mBEEF gives Ni₃AuSn₂ [P6₃/mmc, hexagonal] (remark: doubtful: it includes the strain energy of another functional's geometry) a formation energy of -0.23 eV per atom. LAK gives Y₂TaAs₃O [Immm, orthorhombic] (remark: doubtful: it includes the strain energy of another functional's geometry) a formation energy of -1.37 eV per atom. HSE06 hybrid DFT predicts that LaAg₃O₄ [Pm3̄n, cubic] has a formation energy of -0.96 eV per atom. rVV10 predicts that MoVS₃Se [Pm, monoclinic] has a formation energy of -0.79 eV per atom. PET-OMAD-S (machine-learned potential) predicts that Ti₂CN [C2/m, monoclinic] has a formation energy of -1.50 eV per atom. GGA-PBEsol predicts that Ti₂SiGe [Pmmm, orthorhombic] has a formation energy of -0.56 eV per atom. r²SCAN-L gives TiFe3Al2 [P4/mmm] (remark: doubtful: it includes the strain energy of another functional's geometry) a formation energy of -0.35 eV per atom. r2SCAN meta-GGA gives RhCu₆Pt [P6̄m2, hexagonal] a formation energy of -0.04 eV per atom. DFT-LDA predicts that MgCoIrSn [F4̄3m, cubic] has a formation energy of -0.23 eV per atom. SevenNet-l3i5 (machine-learned potential) gives Hf7Ni6 [R-3m] a formation energy of -0.37 eV per atom. r2SCAN meta-GGA gives CrMn₂Fe [Fm3̄m, cubic] (remark: doubtful) a formation energy of 0.03 eV per atom. GGA-PBEsol predicts that LiZrPdIn [P4/nmm, tetragonal] has a formation energy of -0.42 eV per atom. GGA-PBEsol predicts that Cs2MgSnS4 [I-42m] has a formation energy of -1.05 eV per atom. rMS-RPBEl gives TiTa2Mo [P4/mmm] a formation energy of -0.05 eV per atom. GGA-PBEsol gives Cr₄MgGa [P4/nmm, tetragonal] (remark: not the ground state; doubtful) a formation energy of 0.15 eV per atom. DFT-LDA gives SrPtAg₄ [P6̄m2, hexagonal] (remark: doubtful: it includes the strain energy of another functional's geometry) a formation energy of -0.26 eV per atom. GGA-PBEsol gives NbPd₆Cu [Cmmm, orthorhombic] (Cmmm ordered phase) a formation energy of -0.28 eV per atom. BLYP gives BaSi₄O₉ [C2, monoclinic] (remark: doubtful: it includes the strain energy of another functional's geometry) a formation energy of -2.84 eV per atom. PET-OMat-S (machine-learned potential) predicts that LuMg₂La [Fm3̄m, cubic] has a formation energy of -0.07 eV per atom. r2SCAN meta-GGA predicts that Sr₂Co₃O₅ [Cmmm, orthorhombic] has a formation energy of -1.85 eV per atom. PET-OMat-S (machine-learned potential) gives Cu₃BrI₂ [Imm2, orthorhombic] a formation energy of -0.28 eV per atom. DFT-LDA gives Co4PtMn3 [R3m] (remark: doubtful: it includes the strain energy of another functional's geometry) a formation energy of 0.10 eV per atom. GGA-PBEsol gives LaPtBiO [P4/nmm, tetragonal] a formation energy of -1.68 eV per atom. r2SCAN meta-GGA gives ScYAl₂O₆ [P3̄m1, trigonal] a formation energy of -3.58 eV per atom.